First-principles data

formula, system, method, min. As-H bond distance [Å], d_max(As–H) [Å], arsenic–hafnium bond distance to the surface [Å], vertical position with respect to the top non-H surface atom prior to adsorption [Å]
bare monoclinic HfO2(-111), "As atom (bonded to 3 H, and to Hf of the surface) of intact adsorbed AsH3, coverage 0.76 per nm²", r2SCAN+rVV10, 1.50, 1.51, 2.97, 1.7